* L10 PdCd, (110) facet, d_slab = 8.5 Å: PET-OMat-S (machine-learned potential) surface energy per unit area 0.93 J m⁻²
* C40 TaSi2 (P6422), (11-20) surface, 3.2 Å film: DFT (LDA) vacuum work function 4.55 eV [measured: TaSi2 (P6222): work function = 4.71 eV (298 K)]